First-principles data

Q: What does r²SCAN+U give for Li3Mn2O5 (No. 12)?
A: The formation energy is -2.16 eV/atom.

Task: estimate the r²SCAN result for Eu2(SO4)F2 (No. 5).
Answer: D_calc 5.46 g/cm³, decomposition energy ΔEd (compound minus competing phases) 111 meV/atom and cohesive energy 5.14 eV/atom

Q: What does r²SCAN give for MoO3-II (P21/m)?
A: The magnetization M is 0.00 μB per atom.

Q: What does r²SCAN give for Mn5Te8 (P-3m1)?
A: The formation energy is -0.44 eV/atom.